Formula; Method; Remark; Result
β-In0.25Ga1.75O3/β-Ga2O3 on β-In0.25Ga1.75O3(001); a dielectric-dependent hybrid + spin-orbit coupling; this method failed a lab check: barrier for holes; hole barrier from the first layer into the second -0.046 eV
junction between GaP0.5As0.5 and Hg0.125Zn0.875S0.6875Se0.3125 grown on AlP0.875Sb0.125(110); HSE06 + spin-orbit coupling; -; "hole barrier from the first layer into the second 0.891 eV; calculated first layer's gap 1.997 eV; calculated second layer's gap 2.348 eV"